## transition state of the gas-phase oxidative addition Ru(CH3)Cp(CO) + SiH2Cl2 → Ru(SiH2Cl)(CH3)CpCl(CO), singlet path
ωB97X-D3(BJ) results
d(Si–Cl) of the breaking bond: 2.14 Å
order of the breaking silicon-chlorine bond from Mayer analysis: 0.87
forming Ru–Si bond length: 2.70 Å
Ru–Si Mayer bond order (forming bond): 0.35
forming Ru–Cl bond length: 2.42 Å
Ru–Cl Mayer bond order (forming bond): 0.51

## InGaZnO₄ in a low-density amorphous state at 5.53 g/cm³, O atom (bonded to 1 In, 1 Ga and 2 Zn; 2.82 Å from the defect) at interstitial H (charge -1; as a hydroxyl; nearest metals Ga at 2.4 Å, Ga at 2.5 Å, Zn at 2.5 Å, Zn at 2.7 Å and In at 2.9 Å)
r2SCAN results
remark: not checked against measurements; a learned potential made the glass; metals trap two of the electrons, and in HSE06 such forms are almost never as stable as charge +1; includes a lasting rearrangement of the glass; without the cell's charged background, about 0.2 eV higher per unit of positive charge; with the core hole its sign may differ
initial-state O 1s core-level shift (CLS) from the mean O binding energy in the defect-free film: 0.09 eV
initial-state O 1s core-level shift (CLS) from the same atom's binding energy in the pristine structure: 0.33 eV

## ZrO₂:Be (Pca2₁, 3.12% cation-site substitution, 1.56% of O sites vacant for charge balance), (001) film at -2% biaxial strain, one quasi-random Zr31BeO63 cell, single domain, axis 1 the long one and 3 along the polarization as counted from fluorite
r2SCAN results
remark: not checked against measurements
stiffness coefficient C44: 80 GPa
stiffness coefficient C55: 73 GPa
stiffness coefficient C66: 125 GPa

## germanium (Fd3̄m, No. 227), ordered alloy formed by replacing 1 out of every 8 Ge atoms with Si, neutral Ge7Si cell of symmetry P-43m, in shear on (111) along [11-2], other stresses relaxed
r2SCAN results
length of the most stretched Ge–Ge bond at 17.5% shear strain: 2.501 Å
length of the most stretched Ge–Ge bond at 21% shear strain: 2.511 Å
length of the most stretched Ge–Ge bond at 24.5% shear strain: 2.518 Å
length of the most stretched Ge–Ge bond at 28% shear strain: 2.528 Å
length of the most stretched Ge–Ge bond at 29.8% shear strain: 2.533 Å
length of the most stretched Ge–Ge bond at 31.5% shear strain: 2.540 Å

## a vacancy of Ga paired with O in place of N at the 180° domain wall on (21-30) in wurtzite GaN, an IDB* with a kink every 2½ cells, whose step moves those kinks, charge -2, defect at (0.333, 0.667, 0) and (-0.333, 0.333, 0) of the non-polar parent's cell, one defect per 87 Å² of wall
HSE06 on r2SCAN+rVV10 geometries results
remark: not checked against measurements
domain-wall motion barrier without the defect, for the same wall area: 1.137 eV

## MoO₂Cl₂/Si(100)-(2×1) with OH and H on opposite ends of each dimer and every OH on the same side of the row, coverage 0.85 per nm², intact
r2SCAN+rVV10 results
remark: at best metastable, as a reacted form is lower in r2SCAN+rVV10
adsorbate net charge from Bader analysis: -0.13 e
adsorption-induced vacuum level shift: 0.48 eV

## neutral aqueous hydrolysis of In(OH)F(H₂O)–OIn(OH)₂(H₂O) (a cluster mimicking In₂O₃) at the In–O bond, 3 further explicit waters, in pure water, hydrolysis
r2SCAN-D4/SMD//B3LYP-D4 results
remark: this method missed its lab check; the change with temperature is unreliable; the metal has fewer neighbors than in many solids, so may react far more easily than its film; the metal may hold too few waters; ωB97M-V's barriers on metals are below measured ones; forms with a further bridge, which can be much lower, were left out
log10(k_Eyring/s⁻¹) per bond at 80 °C in pure water: 6.3
log10(k_Eyring/s⁻¹) per bond at 160 °C in pure water: 7.4

## amorphous In-Zn-O with In:Zn = 1:3, O atom (bonded to 4 Zn; 2.98 Å from the defect) at an O vacancy holding two H (charge +2; as one H on metal and a hydroxyl; the missing O was bonded to 2 In and 2 Zn; nearest metals Zn at 1.8 Å, Zn at 2.3 Å, In at 2.5 Å, In at 2.6 Å and Zn at 2.8 Å)
r2SCAN results
remark: such values missed their lab check; a learned potential made the glass
¹⁷O quadrupolar coupling constant C_Q: 2.35 MHz
EFG asymmetry parameter η: 0.70